Calculated properties

We ran HSE06 on Ca$_3$GeO (space group Imma) (+2% uniaxial strain parallel to [100]) and found that its longest Ca–neighbour distance in the first coordination sphere is 2.386 angstrom and its average lateral strain is -0.316 %.
We ran HSE06 on Ca$_5$MgTe$_5$S (space group Cm) (+0.75% (100) biaxial strain) and found that its longest Ca–neighbour distance in the first coordination sphere is 3.332 angstrom and its ε$_{zz}$ (z normal to the (100) plane) is -0.533 %.
We ran r²SCAN on ordered Sr$_{1.5}$Ca$_{0.5}$Au$_3$Ag (space group F222) (at a pressure of 2 GPa) and found that its longest Ca–neighbour distance in the first coordination sphere is 3.305 angstrom and its volume change is -3.591 %.
We ran r²SCAN on titanite-type CaGe$_2$O$_5$ (space group C2/c) (at a pressure of 16 GPa) and found that its longest Ca–neighbour distance in the first coordination sphere is 2.479 angstrom and its volume change is -9.169 %.
When BaCaPb4 (space group Pnma) (+4.5% biaxial strain in the (010) plane) is calculated with r²SCAN, the longest Ca–neighbour distance in the first coordination sphere is 3.979 angstrom and the ε$_{zz}$ (z normal to the (010) plane) is -3.444 %.
When CaCuO$_2$ (space group Cmmm) (at a pressure of 8 GPa) is calculated with r²SCAN, the longest Ca–neighbour distance in the first coordination sphere is 2.474 angstrom and the volume change is -5.623 %.
When ordered Ba$_{0.25}$Ca$_{0.75}$GeO$_3$ (space group Pm) (-1.2% (100) biaxial strain) is calculated with PBEsol, the longest Ca–neighbour distance in the first coordination sphere is 2.664 angstrom and the ε$_{zz}$ (z normal to the (100) plane) is 0.762 %.
When Ca2GeS4 (space group P21/m) (-2.4% uniaxial strain along [001]) is calculated with HSE06, the longest Ca–neighbour distance in the first coordination sphere is 2.961 angstrom and the average lateral strain is 0.652 %.
We ran r²SCAN on Ca$_3$Ag$_4$In$_2$ (space group C2/m) (-1.2% uniaxial strain parallel to [100]) and found that its longest Ca–neighbour distance in the first coordination sphere is 3.779 angstrom and its average lateral strain is 0.397 %.
We ran r²SCAN on Ba$_2$CaAu (space group Pmmn) (-1.6% (100) biaxial strain) and found that its longest Ca–neighbour distance in the first coordination sphere is 2.953 angstrom and its ε$_{zz}$ (z normal to the (100) plane) is 1.425 %.
We ran HSE06 on BaCaCdSb2 (space group Cmc21) (+2% uniaxial strain along [100]) and found that its longest Ca–neighbour distance in the first coordination sphere is 3.458 angstrom and its average lateral strain is -0.612 %.
We ran r²SCAN on KCaNb$_2$O$_6$ (space group Cmmm) and found that its longest Ca–neighbour distance in the first coordination sphere is 2.940 angstrom.
When CaCoIn (space group Pnma) (at a pressure of 1 GPa) is calculated with r²SCAN, the longest Ca–neighbour distance in the first coordination sphere is 3.277 angstrom and the volume change is -1.471 %.
When ordered Ba$_{0.5}$Ca$_{0.5}$Al$_2$O$_4$ (space group Pm) (-1.5% (100) biaxial strain) is calculated with HSE06, the longest Ca–neighbour distance in the first coordination sphere is 2.928 angstrom and the ε$_{zz}$ (z normal to the (100) plane) is 0.836 %.
When Ca2La2Pd2CuAg (space group Cm) (at 1.5 GPa) is calculated with r²SCAN, the longest Ca–neighbour distance in the first coordination sphere is 3.149 angstrom and the volume change is -2.691 %.
We ran r²SCAN on CaFeOTe (space group P21/m) (+1% biaxial strain in the (001) plane) and found that its longest Ca–neighbour distance in the first coordination sphere is 2.337 angstrom and its ε$_{zz}$ (z normal to the (001) plane) is -0.283 %.